First-principles data

At the hybrid DFT (HSE06) level, an O-site vacancy near the SiO2 (nitrided)/SiC (4H, polar faces) interface (0.4 Å into the amorphous SiO2 from interface 1, the Si face, (0001), of 4H-SiC against nitrided SiO2, total charge 0, reaction: Si-Si + HF → Si-F + H-Si) (remark: one path at one site in one model; may include a change elsewhere in the stack; not checked against measurements) shows a forward reaction barrier of 1.12 eV, a reverse barrier of 2.41 eV and a ΔE = E_final − E_initial of -1.29 eV.
According to RPBE, an O vacancy near the interface of SiO2 on Si(001) (model 3) (0.9 Å into the Si from interface 1, total charge 0, reaction: among the atoms of Si-Si + NH3, a step that breaks N-H and forms Si-H) (remark: one path at one site in one model; a more direct path may be much lower; not checked against measurements) has a forward reaction barrier of 0.66 eV and a reverse barrier of 0.72 eV.
According to hybrid DFT (HSE06), an As DB with one Al, one Ga and one In back bond near the Al2O3/As-terminated In0.5Ga0.5As(001) interface (1.0 Å into the In0.5Ga0.5As from interface 2, the lower As-terminated (001) face of In0.5Ga0.5As against Al2O3, total charge 0, reaction: As-H + HCl → As-Cl + H2) (remark: one path at one site in one model; an end point may not be fully relaxed; the climb out of an intermediate well exceeds this barrier; more than one step, with one saddle converged; not checked against measurements) has a forward reaction barrier of 0.14 eV.